[DFT (r2SCAN)] low-density non-crystalline InGaZnO4 (mass density 5.24 g/cm³), H atom (neighbours Zn at 1.68 Å (which has 3 O), Zn at 1.74 Å (4 O); nearest O at 2.38 and 2.44 Å) with the most spin in its sphere at an O vacancy holding two H (charge +1; as two H on metals; the missing O was bonded to 2 In and 2 Zn; nearest metals In at 2.0 Å, In at 2.2 Å, Zn at 2.2 Å, Zn at 2.3 Å and Ga at 3.4 Å) (remark: a learned potential made the glass; this form is never the stable one in HSE06): ¹H Fermi contact hyperfine coupling = 625 MHz, ¹H A-tensor principal value (smallest by absolute value) = 624 MHz, A_mid(¹H) (hyperfine principal value of intermediate magnitude) = 624 MHz, largest-magnitude eigenvalue of the ¹H hyperfine matrix = 628 MHz